Simulation summary

| Formula | Space group | Case | Functional | Remark | Result |
|---|---|---|---|---|---|
| monoclinic Si₇C | No. 6 | constrained to the Ge₇C lattice | r2SCAN | - | average nearest-neighbor distance 2.223 Å; average first-shell bond length around the Si site 2.356 Å |
| NiAs-type MgTe | No. 194 | +2% strain along [11-20], no Poisson relaxation | HSE06 | - | average nearest-neighbor distance 2.965 Å; minimum first-shell coordination distance d_min of Te 2.965 Å; longest Te bond length in the first coordination shell 2.993 Å |
| Pd3Ni3Ag2AuSn6 | R3 | +2% biaxial strain in the (10-10) plane, other dimensions held | r2SCAN | - | average nearest-neighbor distance 2.692 Å; minimum first-shell coordination distance d_min of Ag 2.776 Å; longest Ag bond length in the first coordination shell 3.074 Å |
| monoclinic PbTeO₃ | No. 14 | - | r2SCAN | doubtful | average nearest-neighbor distance 1.973 Å |
| orthorhombic ZrLu₃As₄ | No. 65 | constrained to the Y₃ZrAs₄ lattice | PBEsol | - | average nearest-neighbor distance 2.805 Å; average distance from the Lu site to its 6 nearest neighbors 2.835 Å |
| PbSi3C2Ge2 | P-4m2 | on the lattice of SnSi3C2Ge2 | r2SCAN | - | average nearest-neighbor distance 2.170 Å; average distance from the Pb site to its 8 nearest neighbors 3.156 Å |
| Au2HgSiS3Se | Cm | on the lattice of Ag2HgSiS3Se | PBEsol | - | average nearest-neighbor distance 2.273 Å |
| W2B3 | Cmcm | on the lattice of Cr2B3 | r2SCAN | - | average nearest-neighbor distance 1.894 Å; average first-shell bond length around the W site 2.217 Å |
| trigonal TaTi₃Se₈ | No. 164 | constrained to the Hf₃TaSe₈ lattice | r2SCAN+rVV10 | - | average nearest-neighbor distance 2.600 Å; average distance from the Ti site to its 6 nearest neighbors 2.589 Å |
| monoclinic GaCuMgTe₃ | No. 8 | constrained to the MgCuInTe₃ lattice | HSE06 | - | average nearest-neighbor distance 2.685 Å; average distance from the Ga site to its 4 nearest neighbors 2.705 Å |
| orthorhombic PbNb₃C | No. 63 | constrained to the Nb₃SnC lattice | r2SCAN | - | average nearest-neighbor distance 2.323 Å; average distance from the Pb site to its 8 nearest neighbors 2.909 Å |
| trigonal Al₃Sc₉SO₂ | No. 164 | constrained to the Y₉Al₃SO₂ lattice | r2SCAN | - | average nearest-neighbor distance 2.562 Å; average distance from the Sc site to its 2 nearest neighbors 2.426 Å |
| cubic PtW₃ | No. 223 | constrained to the Nb₃Pt lattice | r2SCAN | - | average nearest-neighbor distance 2.661 Å; average distance from the W site to its 14 nearest neighbors 3.003 Å |
| Rb2KAu3Bi2 | R-3m | +4.5% shear strain between [0001] and [11-20] | HSE06 | - | average nearest-neighbor distance 3.125 Å; minimum first-shell coordination distance d_min of Rb 3.593 Å; longest Rb bond length in the first coordination shell 4.354 Å |
| monoclinic PdNi₃Ca₂Ge₂P₂ | No. 5 | constrained to the Ca₂PdRh₃Ge₂P₂ lattice | r2SCAN | - | average nearest-neighbor distance 2.472 Å; average distance from the Ni site to its 4 nearest neighbors 2.352 Å |
| rhombohedral Zn₄Cd₃HgTe₈ | No. 160 | [0001], [1-100] shear strain component = +2.4% | HSE06 | - | average nearest-neighbor distance 2.704 Å; minimum first-shell coordination distance d_min of Zn 2.656 Å; longest Zn bond length in the first coordination shell 2.721 Å |